First-principles data

Calculations on an isolated Ag adatom on free-standing graphene containing a Stone-Wales defect with RPBE on r²SCAN+rVV10 geometries (remark: not checked against measurements; the atom heals the defect) yield an activation energy for penetration of the sheet from the site where it lands of 5.97 eV.

Calculations on single Sb atom on S-deficient freestanding monolayer 1T-ZrS2, with a closest pair of S atoms removed from the top and bottom surfaces with r²SCAN+rVV10 (remark: not checked against measurements; may not be converged; the empty opening is metastable; leaving the opening costs more) yield an activation energy for penetration of the sheet from the site where it lands of 1.90 eV.

With r²SCAN+rVV10 on rev-vdW-DF2 geometries, we obtain for Ta adatom on a free-standing 1H-NbS2 monolayer containing a single top-layer S vacancy (remark: not checked against measurements; from below, a trap on the path costs more to leave; noisy, as this method makes the sheet falsely magnetic) a penetration barrier from above, relative to the landing site of 1.45 eV and a crossing barrier from the lower face to the upper face, with the landed adatom as initial state of 1.67 eV.

Calculations on one tin atom on an unsupported, defect-free monolayer of InSe with r²SCAN+rVV10 (remark: not checked against measurements) yield an activation energy for penetration of the sheet from the site where it lands of 1.51 eV.

Calculations on one W atom on free-standing monolayer 1H-MoSe2 with two neighbouring empty Se columns with RPBE on r²SCAN+rVV10 geometries (remark: not checked against measurements; a trap on the path costs more to leave; leaving the opening costs more) yield an activation energy for penetration of the sheet from the site where it lands of 0.77 eV.

Calculations on Mo on free-standing pristine graphene under +2% biaxial strain (tensile) with rev-vdW-DF2 on r²SCAN+rVV10 geometries (remark: not checked against measurements; assumes that the spin changes freely) yield an activation energy for penetration of the sheet from the site where it lands of 5.57 eV.

With RPBE on r²SCAN+rVV10 geometries, we obtain for isolated Re atom on suspended pristine bilayer SiO2 (hexagonal) (remark: not checked against measurements) an activation energy for penetration of the sheet from the site where it lands of 2.12 eV.

Calculations on one Fe atom on a perfect, vacancy-free 1H-MoTe2 ML sheet (freestanding) with rev-vdW-DF2 on r²SCAN+rVV10 geometries (remark: not checked against measurements; a trap on the path costs more to leave; assumes that the spin changes freely) yield an activation energy for penetration of the sheet from the site where it lands of 0.81 eV.